Computed values

DFT (r2SCAN) gives interstitial copper at the 90° Shockley partial with an indium core in InP [F-43m] (Burgers vector 1/6⟨112⟩, line along ⟨110⟩, glide plane (111), core structure: glide set, with the double-period reconstruction, one defect per 16.7 Å of line) a distance from Cu to its nearest atom (at the core, charge +1) of 2.28 Å, a Löwdin charge of Cu (at the core, charge +1) of 0.77 e, a distance of its best site from the core's centre (charge +1) of 1.8 Å and an excess Voronoi volume of its best site in the clean core (charge +1) of 2.1 %.
hybrid DFT (HSE06) gives the C vacancy near the interface of an Al2O3 layer on 4H-SiC(0001) (in 4H-SiC, 1.4 Å from Si-face Al2O3/4H-SiC(0001) interface 1, site coordinated by 4 Si) (remark: one site in one model; a metastable level; the defect moves or rebonds away from this site; this method missed its lab check) a vertical level above valence band of 4H-SiC (charge +2 to +1) of 2.83 eV, a relaxation energy after the vertical transition (charge +2 to +1) of 0.71 eV, a vertical level above valence band of 4H-SiC (charge +1 to +2) of 1.40 eV, a relaxation energy after the vertical transition (charge +1 to +2) of 0.72 eV and a mass-weighted displacement ΔQ between the charge states (+2/+1) of 2.3 amu^½ Å.
HISS gives an O vacancy with added N near the interface of amorphous Al2O3 on amorphous InGaZnO4 (2.0 Å into the amorphous Al2O3 from interface 2) (remark: one site in one model; the same calculation in HSE06 missed its lab check) a transition level above valence band of amorphous InGaZnO4 (+1/0) of 2.35 eV.
DFT (r2SCAN) gives an In atom (bonded to 5 O; 3.44 Å from the defect) at interstitial H (charge +1; as a hydroxyl; nearest metals In at 2.4 Å, In at 2.4 Å, Ga at 2.4 Å, Zn at 2.6 Å and Zn at 3.2 Å) in amorphous In-Ga-Zn oxide (In:Ga:Zn = 3:1:2) (remark: such values missed their lab check, which had only other elements; a learned potential made the glass) a quadrupole coupling C_Q of ¹¹⁵In of 110 MHz and a field-gradient asymmetry η of 0.71.
r2SCAN+rVV10 gives the ligand transfer F* + SiHCl(CH3)2 → H* + SiFCl(CH3)2, which hands H to a top In atom (originally bonded to 3 O and 3 F) on fluorinated bixbyite In2O3(111), with 3.4 F per nm² (1.78 nm² cell) (remark: the reagent may bind far more strongly at the surface's O) a zero-point correction to the activation barrier (from the adsorbed state) of -0.03 eV and a zero-point correction to the adsorption energy before reaction of 0.03 eV.
DFT (r2SCAN) predicts that Co on the Ni site at the coincidence interface between NiAl(110) and Ta-terminated TaN(0001) in the WC structure (minimum-energy site, areal solute density 1/1.51 nm⁻², commensurate 13:20 surface cells, θ = 16.1°, ε(TaN) = 1.5%, -0.6%) (remark: an idealized interface, with no sites tried inside the TaN) has a shortest Co-Al distance from the solute of 2.42 Å, a shortest Co-Ta distance from the solute of 2.64 Å, a shortest Co-Ni distance from the solute of 2.89 Å, a Hirshfeld magnetic moment of the Co solute of 1.32 μB and a Voronoi volume of the Co solute of 13.1 Å³.
PBEsol on HSE06 geometries gives a Sc_Al-Zr_Al pair in wurtzite AlN (charge -1, spin 1, about Cs symmetry, nucleus: Al with 4 N at 1.87 to 1.88 Å, 2.89 Å from the atom with the most spin, mean of 2 alike) (remark: the isotropic part lacks core polarization) an isotropic ²⁷Al hyperfine coupling a of 6.70 MHz and an axial ²⁷Al hyperfine coupling b (A∥ = a + 2b) of 0.81 MHz.
PBE0-D3(BJ)//ωB97X-D3(BJ) predicts that the reactant complex of the gas-phase abstraction Cu(iPr-amd) + NH2 → Cu(CH3CH(CH3)NC(CH2)NCH(CH3)CH3) + NH3 (doublet; iPr-amd: N,N'-diisopropylacetamidinate) (remark: not checked against measurements) has an enthalpy at 298 K relative to the separated reactants of -243.7 kJ/mol.